When an ordered monolayer of the carboxylic acid C19H38O2 (R-COOH → RCOO* + H*, R = octadecyl, H* on a surface anion) on bare (001) surface of the monoclinic polymorph of ZrO₂ is calculated with rev-vdW-DF2 (remark: not checked against measurements; the surface may rebuild to a lower form; a small difference, which magnifies errors; at one density or more, includes a rearrangement of the surface), the reaction energy per added molecule (on going from 2.48 to 3.73 per nm², negative if favourable) is -3.7 eV.